Simulation summary

the reaction CHNH2* → CNH2* + H* on Ru(10-15) by optB88-vdW//rev-vdW-DF2 (remark: the same calculation in rev-vdW-DF2 missed its lab check) → transition-state energy relative to the adsorbed reactant 0.37 eV
splitting of SiH3N(CH3)2* into co-products N(CH3)2* and SiH3* on the (110) face of molybdenum by rev-vdW-DF2 (remark: this method missed its lab check; it probably has a faster way to split) → transition-state energy relative to the adsorbed reactant 0.49 eV, E_TS − E(gas-phase reactant) -2.51 eV